Simulation summary

With PBEsol, we obtain for SnCdO3 (space group R-3) (on the lattice of MgSnO3) a compression modulus of 230 GPa. In the lab, unstrained SnCdO3 (phase not stated) shows a bulk modulus of 185 GPa.

With PET-OMat-S (machine-learned potential), we obtain for Cu5Li4 (space group I4/mmm) a compression modulus of 61 GPa.

Calculations on Ge3P4 (space group P-43m) with r²SCAN yield a compression modulus of 63 GPa.

With Stillinger-Weber (force field), we obtain for ZnCd4SeTe4 (space group R3m) a compression modulus of 47 GPa.

Calculations on Cu2K4AsSb (space group Amm2) with PET-OMAD-S (machine-learned potential) yield a compression modulus of 20 GPa.

With SevenNet-l3i5 (machine-learned potential), we obtain for Ni2VZrGe4 (space group P4mm) a compression modulus of 119 GPa.

With PBEsol, we obtain for CaLaAuCd (space group F-43m) a compression modulus of 57 GPa.

With MACE-MPA-0 (machine-learned potential), we obtain for NiPt7Sn (space group Imm2) a compression modulus of 219 GPa.

With PBEsol, we obtain for Bi3Ga4N (space group Pm-3m) a compression modulus of 62 GPa.

Calculations on Pd9Fe2Hf (space group P4/mmm) with PBEsol yield a compression modulus of 199 GPa.

With PET-OMat-S (machine-learned potential), we obtain for SnCdSTe (space group R3m) a compression modulus of 40 GPa.

Calculations on NiCo3Ge4 (space group C2/m) with PBEsol yield a compression modulus of 168 GPa.

Calculations on SrS3 (space group P-421m) with HSE06 yield a compression modulus of 40 GPa.

With PBEsol, we obtain for GdRbTe2 (space group R-3m) a compression modulus of 28 GPa.

With MACE-MPA-0 (machine-learned potential), we obtain for Ba4Fe (space group Pm-3m) a compression modulus of 12 GPa.

With LDA, we obtain for Mg6Mo (space group Fm-3m) a compression modulus of 57 GPa.

Calculations on Mo3IrN (space group Pm-3m) (on the lattice of Cr3IrN) with r²SCAN yield a compression modulus of 594 GPa.

Calculations on ScCs2Br5 (space group P4/mmm) (on the lattice of Cs2ScCl5) with HSE06 yield a compression modulus of 19 GPa.

Calculations on Zn2Hg2CdSe5 (space group R3m) with PET-OMat-S (machine-learned potential) yield a compression modulus of 46 GPa.

With EAM (force field), we obtain for Ag5Pt (space group C2/m) a compression modulus of 115 GPa.

With EAM (force field), we obtain for Cu2Ni2Co (space group P-3m1) a compression modulus of 148 GPa.

With MACE-MPA-0+D3(BJ) (machine-learned potential), we obtain for Cu2BeI4 (space group I-42m) a compression modulus of 27 GPa.

Calculations on Pd2Ni3In2 (space group C2/m) with MACE-MPA-0 (machine-learned potential) yield a compression modulus of 130 GPa.

Calculations on ScHgCuTe3 (space group Cm) with r²SCAN yield a compression modulus of 45 GPa.